Simulation summary

## free-standing HfO2 slab (parent phase: polar orthorhombic Pca21, orientation: (101), cation layers: 8), polar c axis, 1 NH substituting for O per face in a 36 Å² surface cell
r2SCAN+rVV10 results
remark: not checked against measurements; it may have no barrier to the lower form; only metastable
normalised mid-film polar displacement δ/δ_bulk along the bulk displacement direction: 61 %
magnitude of the in-plane relative cation–anion displacement in the middle of the slab: 0.175 angstrom
out-of-plane cation displacement relative to the anions at the slab centre (towards the positive face): 0.079 angstrom

## free-standing Hf0.5Zr0.5O2 slab (parent phase: polar orthorhombic Pca21, orientation: (011), cation layers: 8), P along c, Hf and Zr ordered on alternate planes, F substituted for 3 O per 37 Å² on each face, 2 F per O removed
r2SCAN+rVV10 results
remark: not checked against measurements
normalised mid-film polar displacement δ/δ_bulk along the bulk displacement direction: 73 %
magnitude of the in-plane relative cation–anion displacement in the middle of the slab: 0.196 angstrom
out-of-plane cation displacement relative to the anions at the slab centre (towards the positive face): 0.105 angstrom

## a free-standing (011) film of 8 cation layers cut from polar orthorhombic (Pca21) ZrO2, polar axis c, with 2 H2O taken up on each face per 38 Å² cell
r2SCAN+rVV10 results
remark: not checked against measurements; it may have no barrier to the lower form; only metastable
normalised mid-film polar displacement δ/δ_bulk along the bulk displacement direction: 64 %
magnitude of the in-plane relative cation–anion displacement in the middle of the slab: 0.192 angstrom
out-of-plane cation displacement relative to the anions at the slab centre (towards the positive face): 0.069 angstrom